Crystal; Symmetry; Case; Theory; Remark; Result
ordered Mg0.5Zn0.5Se; P-4m2; Nb_Zn, alloy with an ordered atomic arrangement; DD-RSH-CAM; -; free-to-bound emission linewidth at 300 K (electron capture in charge state +2) 0.36 eV
ordered Mg0.5Zn0.5O; Pmc21; Au_Zn, alloy with an ordered atomic arrangement; DD-RSH-CAM; this method missed its lab check on levels; free-to-bound emission linewidth at 300 K (electron capture in charge state +1) 0.90 eV
ordered In0.5Al0.5P; P-4m2; Sb_In; HSE06; -; free-to-bound emission linewidth at 300 K (electron capture in charge state +2) 0.32 eV
zinc-blende ZnSe; F-43m; Nb_Zn; DD-RSH-CAM; -; free-to-bound emission linewidth at 300 K (electron capture in charge state +2) 0.32 eV